Crystal & Space group & Case & Theory & Remark & Result \\
\hline
La4YSe5(110) surface & I4/mmm & 8.9 Å thick & vdW-DF2 & - & density of states within about 0.2 eV of the Fermi level 0.651 states/eV per atom \\
K8Na3Tl13 & R-3m & Sr substituting for K (Sr_{K}) (12-fold site), substitution level 1/8 & GGA-PBEsol & - & substitution energy -0.47 eV \\
ZrCuAl2 & P4/mmm & neutral Cu vacancy (V_{Cu}), 32-atom supercell, referenced to the pure elements & SG4 & doubtful: it includes the strain energy of another functional's geometry & formation energy 1.83 eV \\
HfNiGe & Pnma & (100) surface, 6.4 Å film & r²SCAN & - & mean distance to the nearest neighbour 2.437 Å; distance between the film's outermost nuclei 6.112 Å; shortest distance between two atoms 2.311 Å \\
BaMgAsH & P3m1 & Se substituting for As (Se_{As}), substitution level 1/9 & rev-vdW-DF2 & doubtful: it includes the strain energy of another functional's geometry & substitution energy 0.13 eV \\
HfCoNiSi3 & R3m & Au substituting for Ni (Au_{Ni}), substitution level 1/4 & r²SCAN+rVV10 & - & density of states within about 0.4 eV of the Fermi level 0.356 states/eV per atom \\
ScRhPt2 & C2/m & - & GGA-PBEsol & - & lattice constant a 5.514 Å; lattice constant b 5.514 Å; lattice constant c 3.970 Å; density 14.81 g/cm³; mean distance to the nearest neighbour 2.757 Å; mean distance from Rh to its 12 nearest neighbours 2.774 Å \\
Ag2Cu5Al5 & P3m1 & Ga substituting for Al (site 4 of 5), 20% Ga & r²SCAN+SOC & - & density of states within about 0.4 eV of the Fermi level 0.286 states/eV per atom \\